Simulation summary

## methylated amorphous SiO₂ with 2.8 Si-CH₃/nm² and 1.4 OH/nm² (model of SiOCH), reaction [C4H12NSi]* + Ru(acac)2(CO)2 → [C4H12NSi]Ru(acac)2(CO)* + CO (Ru(acac)2(CO)2 = bis(acetylacetonato)dicarbonylruthenium) at a full inhibitor layer of bis(dimethylamino)dimethylsilane (bound by SiMe2(NMe2)2 + H* → SiC4H12N* + C2H7N; 0.7 per nm²), lateral cell area: 1.45 nm²
r2SCAN+rVV10 results
remark: not checked against measurements; one patch of a glass that a learned potential made; the slab may have a lower form
transition-state energy relative to the separated reactants: 1.44 eV
E_a from the adsorbed state: 2.26 eV
reaction energy before product desorption, relative to the separated reactants: 0.31 eV
reaction energy to the fully separated products, referenced to the separated reactants: 0.47 eV

## a-InGaZnO₄ model prepared by cooling at 3 K/ps, H atom (neighbours Zn at 1.81 Å (which has 4 O), Zn at 1.94 Å (4 O); nearest O at 2.32 and 2.58 Å) with the most spin in its sphere at interstitial H (charge 0; as H on metal; nearest metals Zn at 1.8 Å, Zn at 1.9 Å, Ga at 2.5 Å, Zn at 2.8 Å and Ga at 3.2 Å)
LAK on r2SCAN geometries results
remark: a learned potential made the glass; the structure isn't a minimum in HSE06; this form is never the stable one in HSE06
Fermi contact term of the ¹H hyperfine interaction: 766 MHz
weakest principal hyperfine coupling to the hydrogen-1 nucleus: 765 MHz
¹H A-tensor principal value (middle by absolute value): 765 MHz
largest-magnitude principal value of the ¹H hyperfine tensor: 767 MHz

## an adlayer of atomic H on Al-terminated Al3Ta(110), 1.4 nm² cell
RPBE//rev-vdW-DF2 results
remark: not checked against measurements; at best metastable in rev-vdW-DF2; lies above a mixture of thinner and denser layers in rev-vdW-DF2
E_form per adsorbate (mean, 21.5 nm⁻², H₂(g) reference): 0.11 eV

## monoclinic zirconia, substitutional Si on the Zr site neighboring substitutional F on the O site (Si_Zr–F_O), minimum-energy configuration at every charge state
DFT-r2SCAN results
remark: not checked against measurements
V_rel (q = +1, E_F = VBM): -2.5 Å3
defect relaxation volume in charge state +1 at E_F = E_CBM: -2.4 Å3
linear strain dependence of the formation energy under in-plane biaxial tension on (001), defect charge +1, Fermi level pinned at the valence band edge: 196 meV/%
slope of defect formation energy vs. tensile strain, uniaxial stress along [100], charge +1, Fermi level at the valence band edge: 57 meV/%

## dangling bond on an As atom bonded to three Ga, near the HfO₂–GaAs(110) interface, 1.2 Å into the GaAs from interface 2, the lower (110) face of GaAs against HfO2, total charge 0, reaction: As• + H2 → As-H + H
HISS results
remark: one path at one site in one model; the dangling bond's spin starts on another atom; the released atom ends up bonded, not free; not checked against measurements
energy of the reaction-path starting point relative to the neutral dangling bond and H₂ at infinite separation: 0.36 eV
energy of the transition state with respect to the neutral dangling bond plus free H₂: 1.29 eV
energy change from the isolated neutral dangling bond and gaseous H₂ to the final state: 0.22 eV
energy of the separated products relative to the separated reactants: 1.45 eV

## clean Si(001)-2×1 with +3.0% in-plane biaxial strain, reaction N (adatom) + Si (top layer) → N (top layer) + Si (adatom) (an adatom's exchange into the top layer), 2.51 nm² slab cell
transition-state theory on RPBE//r2SCAN+rVV10 results
remark: not checked against measurements; a bare dimer is flat rather than buckled in some state; its electronic state is in doubt; on this stretched face a flat dimer may be lower
log10 of the rate constant in s⁻¹ at 400 °C: 4.9
log10 of the rate constant in s⁻¹ at 600 °C: 6.7
log10 of the rate constant in s⁻¹ at 800 °C: 7.9
log10 of the rate constant in s⁻¹ at 1000 °C: 8.7

## oxygen vacancy near the a-HfO₂/a-InGaZn₄O₇ interface, distance to interface 2 = 3.1 Å, in a-HfO₂, nearest neighbors 3 × Hf, 1 × Zn
DFT-r2SCAN results
remark: one site in one model; shallow levels aren't counted; a nearby site is lower; a lower state of another sort isn't counted; a lower structure may be missing
stable charge state q for any E_F in the a-InGaZn₄O₇ gap: 2 e

## Cu(110) with one Cu atom 1.2 Å below the surface replaced by In
rev-vdW-DF2 results
remark: this method missed its lab check on pure metals
E_subst for In replacing Cu, with μ(In) = E(InH₃, gas) − (3/2)E(H₂, gas) and μ(Cu) = E(solid Cu) per atom: -2.19 eV
ΔE_seg (this site minus the equivalent site at 3.7 Å depth): -0.48 eV

## elementary step CNH* → CN* + H* on β-Mo₂N(001) (Mo/N termination)
rev-vdW-DF2 results
transition-state N–H bond length for the bond being broken: 1.50 angstrom
magnitude of the imaginary vibrational wavenumber at the saddle point, slab kept rigid: 1130 cm^-1
net charge on the adsorbate at the saddle point (Bader partitioning): -1.20 e
zero-point energy correction to the forward activation energy: -0.16 eV

## pristine W(110), reaction Mo(C6H6)2 → C12H11Mo* + H* (by C-H scission) at a full inhibitor layer of aniline (bound by aniline → C6H6N* + ½ H2; 2.0 per nm²), lateral cell area: 1.48 nm²
optB88-vdW//r2SCAN+rVV10 results
remark: not checked against measurements; a spectator ligand has slipped on or left its metal; an unconfirmed saddle; other bonds change too
E_a from the adsorbed state: 1.60 eV

## amorphous Al₂O₃ with a surface fluorine density of 7.2 nm⁻², surface Al atom (bonded to F and 4 O, and to Cl of the adsorbate; 1.8 Å below the adsorbate-free surface's top heavy atom) beside intact adsorbed SiH2Cl2, adsorbate coverage of 0.90 per nm²
r2SCAN on r2SCAN+rVV10 geometries results
remark: one small patch, and a learned potential made the glass; the surface is metastable, as it has a lower form
ground-state Bader charge of Al: 2.52 e
q_Bader(Al) with the core hole (hole charge included): 2.92 e

## a-WO₃ with 4.1 OH/nm² (W native oxide model), reaction H2 → H* + H*, lateral cell area: 1.46 nm²
rev-vdW-DF2//r2SCAN+rVV10 results
remark: r2SCAN+rVV10 missed its lab check on barriers; one patch of a glass that a learned potential made
E_a from the adsorbed state: 1.74 eV
transition-state energy relative to the separated reactants: 1.65 eV